Simulation summary

r2SCAN+rVV10 gives the etch reaction 1/2 Y2O3(s) + 3 HCl(g) + THF(g) → YCl3(THF)(g) + 1.5 H2O(g) of bulk solid Y2O3 (Ia-3) an overall energy of reaction per atom etched of -0.38 eV.

r2SCAN with half a core hole predicts that the mean spectrum of 8 random O atoms in amorphous InGaZnO_x (In/Ga/Zn molar ratio 2/3/1) (quenched, defect-free, sample ID 6, 1 eV broadening applied, energy calibrant: measured ZnO peak) (remark: such values missed their lab check; a learned potential made the glass) has an O K-edge XANES onset energy at σ = 0.25 Mb of 532.19 eV, a centre of gravity of the oxygen K-edge X-ray absorption spectrum over 528–548 eV of 538.82 eV, a position of the 1st of 2 absorption peaks at the O K edge of 535.4 eV and a photon energy of O K-edge absorption peak 2 of 2 of 538.5 eV.

r2SCAN on HSE06 geometries gives the Nb_Hf–S_O pair in monoclinic hafnium oxide (P21/c, monoclinic) (charge -1, spin 1, on the O site with 3 Hf at a mean 2.08 Å, about C1 symmetry, nucleus: S with 1 Nb at 2.34 Å, 3 Hf at 2.37 to 3.06 Å and 1 O at 2.69 Å, part of the defect, 2.34 Å from the atom with the most spin) a quadrupole coupling constant (QCC) eQV_zz/h for sulfur-33 of -6.92 MHz and a net spin within the atom's Voronoi cell of 0.054 electrons.

r2SCAN gives an In atom (bonded to 5 O at 2.13 to 2.20 Å) in amorphous In-Zn oxide (In:Zn = 1:2) (defect-free, quenched sample 6) (remark: such values missed their lab check, which had only other elements; a learned potential made the glass) a ¹¹⁵In quadrupole coupling C_Q (eQV_zz/h) of 248 MHz and a quadrupolar asymmetry parameter ηQ of 0.45.